First-principles data

Q: What does r²SCAN+rVV10 give for amorphous C at 2.729 g/cm³ (remark: a learned potential made the glass)?
A: The E is 481 GPa, the mean number of nearest neighbours is 3.39, the average bond length is 1.502 Å, the per-atom formation energy is 0.632 eV atom⁻¹ and the P is 0.58 GPa.

Q: What does r²SCAN with HSE06's shift give for a-B-N-Si (45 at.% N and 5 at.% Si, balance B, ρ = 3.477 g/cm³) (remark: a learned potential made the glass; this method failed a lab check: refractive index)?
A: The index of refraction at 633 nm is 2.414.

Task: estimate the r²SCAN with HSE06's shift result for amorphous Si95Al5 oxynitride with 72% N (remark: a learned potential made the glass).
Answer: calculated Tauc bandgap Eg 4.95 eV and index of refraction at 633 nm 1.895

Task: estimate the r²SCAN+rVV10 result for a-Ga0.25Si0.15Se0.6 (remark: a learned potential made the glass).
Answer: density 4.170 g/cc, E 27.5 GPa, mean number of nearest neighbours 2.96, average bond length 2.387 Å and per-atom formation energy -0.478 eV atom⁻¹

Task: estimate the DFT-r2SCAN result for a-Ge0.29As0.22Te0.49 (remark: a learned potential made the glass).
Answer: static relative permittivity 23.2

Q: What does DFT-r2SCAN give for a-La0.73Si0.17Hf0.1O1.64 (remark: a learned potential made the glass)?
A: The static relative permittivity is 21.2.

Q: What does DFT-r2SCAN give for Co0.72Ta0.11Fe0.1B0.07 metallic glass (remark: a learned potential made the glass)?
A: The density is 10.03 g/cc, the mean number of nearest neighbours is 12.4, the average bond length is 2.532 Å and the per-atom formation energy is 0.0511 eV atom⁻¹.

Q: What does r²SCAN+rVV10 give for amorphous silicon boron magnesium oxynitride (B/(Si+B+Mg) = 0.27, Mg/(Si+B+Mg) = 0.14, N/(N+O) = 0.06) (remark: a learned potential made the glass)?
A: The average bond length is 1.647 Å and the per-atom formation energy is -2.71 eV atom⁻¹.

Task: estimate the r²SCAN+rVV10 result for a-Si0.26Se0.5S0.24 (remark: a learned potential made the glass).
Answer: density 2.972 g/cc, E 12.1 GPa, mean number of nearest neighbours 2.52, average bond length 2.244 Å and per-atom formation energy -0.380 eV atom⁻¹

Q: What does DFT-r2SCAN give for a-Ta0.51La0.38Hf0.11O2.06 (remark: a learned potential made the glass)?
A: The static relative permittivity is 19.4.

Task: estimate the DFT-r2SCAN result for a-Zn0.64In0.36Ox (remark: a learned potential made the glass).
Answer: static relative permittivity 13.8

Q: What does r²SCAN+rVV10 give for a-Si0.79Ge0.21O2 (remark: a learned potential made the glass)?
A: The density is 2.509 g/cc, the E is 59.2 GPa, the average cation CN is 4.01, the average bond length is 1.647 Å and the per-atom formation energy is -2.70 eV atom⁻¹.

Q: What does r²SCAN+D3 give for a-Si0.14As0.27S0.59 (remark: a learned potential made the glass)?
A: The ΔE_form is -0.311 eV atom⁻¹.

Q: What does r²SCAN with HSE06's shift give for amorphous Si56Al22B22 oxynitride with 22% N (remark: a learned potential made the glass)?
A: The calculated Tauc bandgap Eg is 5.52 eV and the index of refraction at 633 nm is 1.593.

Task: estimate the DFT-r2SCAN result for a-As0.05Te0.49Se0.46 (remark: a learned potential made the glass).
Answer: static relative permittivity 19.8

Task: estimate the r²SCAN+rVV10 result for amorphous Si68B17La15 oxide (remark: a learned potential made the glass).
Answer: density 2.865 g/cc, E 52.3 GPa, average cation CN 4.16, average bond length 1.789 Å and per-atom formation energy -3.02 eV atom⁻¹

Task: estimate the DFT-r2SCAN result for a-Zn0.63W0.2Ga0.17O1.48 (remark: a learned potential made the glass).
Answer: static relative permittivity 12.9

Q: What does DFT-HSE06 give for amorphous As19Ge15S66 (remark: a learned potential made the glass)?
A: The calculated E_gap (excl. tail states) is 3.09 eV.

Q: What does r²SCAN+D3 give for a-Ga0.07Ge0.34Si0.19S0.4 (remark: a learned potential made the glass)?
A: The ΔE_form is -0.211 eV atom⁻¹.

Q: What does r²SCAN+rVV10 give for LaTeO<sub>x</sub> glass (La:Te = 17:83) (remark: a learned potential made the glass)?
A: The density is 5.535 g/cc, the E is 43.5 GPa, the average cation CN is 4.67, the average bond length is 2.128 Å and the per-atom formation energy is -1.54 eV atom⁻¹.

Task: estimate the r²SCAN+rVV10 result for a-As0.45Se0.05S0.5 (remark: a learned potential made the glass).
Answer: density 3.339 g/cc, E 14.5 GPa, mean number of nearest neighbours 2.44, average bond length 2.314 Å and per-atom formation energy -0.0532 eV atom⁻¹

Q: What does DFT-r2SCAN give for a-Ge0.4Se0.12S0.48 (remark: a learned potential made the glass)?
A: The static relative permittivity is 11.3.

Q: What does r²SCAN with HSE06's shift give for a-Hf0.56Ti0.33Bi0.11O1.94 (remark: a learned potential made the glass)?
A: The calculated Tauc bandgap Eg is 4.12 eV and the index of refraction at 633 nm is 2.229.

Q: What does DFT-r2SCAN give for amorphous silicon tantalum lanthanum oxynitride (Ta/(Si+Ta+La) = 0.45, La/(Si+Ta+La) = 0.1, N/(N+O) = 0.34) (remark: a learned potential made the glass)?
A: The ΔE_form is -2.288 eV atom⁻¹.

Task: estimate the DFT-HSE06 result for a-Ge0.19As0.14S0.67 (remark: a learned potential made the glass).
Answer: calculated E_gap (excl. tail states) 3.05 eV

Task: estimate the a learned potential result for a-Al0.405Y0.36Si0.165Ti0.07O1.62.
Answer: density 3.786 g/cc, number density of atoms 77.71 atoms/nm³ and average cation coordination 5.187

Task: estimate the r²SCAN+rVV10 result for amorphous boron yttrium aluminum oxynitride (Y/(B+Y+Al) = 0.32, Al/(B+Y+Al) = 0.18, N/(N+O) = 0.2) (remark: a learned potential made the glass).
Answer: density 3.562 g/cc, E 91.9 GPa, average cation CN 4.43, average bond length 1.933 Å and per-atom formation energy -2.75 eV atom⁻¹

Task: estimate the r²SCAN+rVV10 result for a-As0.16Te0.5S0.34 (remark: a learned potential made the glass).
Answer: density 4.599 g/cc, E 15.8 GPa, mean number of nearest neighbours 2.26, average bond length 2.530 Å and per-atom formation energy 0.0659 eV atom⁻¹

Q: What does r²SCAN+rVV10 give for amorphous silicon magnesium boron oxynitride (Mg/(Si+Mg+B) = 0.4, B/(Si+Mg+B) = 0.06, N/(N+O) = 0.35) (remark: a learned potential made the glass)?
A: The average bond length is 1.850 Å and the per-atom formation energy is -2.26 eV atom⁻¹.

Task: estimate the DFT-r2SCAN result for Co0.53Ni0.24B0.23 metallic glass (remark: a learned potential made the glass).
Answer: density 8.286 g/cc, mean number of nearest neighbours 12.1, average bond length 2.381 Å and per-atom formation energy 0.0115 eV atom⁻¹

Q: What does r²SCAN+rVV10 give for amorphous silicon yttrium boron oxynitride (Y/(Si+Y+B) = 0.2, B/(Si+Y+B) = 0.12, N/(N+O) = 0.6) (remark: a learned potential made the glass)?
A: The density is 3.295 g/cc, the E is 141 GPa, the average cation CN is 4.26, the average bond length is 1.869 Å and the per-atom formation energy is -1.91 eV atom⁻¹.

Task: estimate the DFT-r2SCAN result for a-La0.5Ta0.26Nb0.24O2 (remark: a learned potential made the glass).
Answer: static relative permittivity 22.1